DFT results

When Pt₂ThSi₂(100) surface in P4/nmm, tetragonal (6.4 Å thin film) is calculated with r2SCAN meta-GGA, the average nearest-neighbor distance is 2.554 angstrom, the slab thickness between the outermost nuclei is 4.546 angstrom and the minimum atomic pair distance r_min is 2.357 angstrom.

When beta-tin Si(001) surface in I4₁/amd, tetragonal (8.6 Å thin film) is calculated with DFT (PBEsol), the average nearest-neighbor distance is 2.439 angstrom, the slab thickness between the outermost nuclei is 7.922 angstrom and the minimum atomic pair distance r_min is 2.416 angstrom.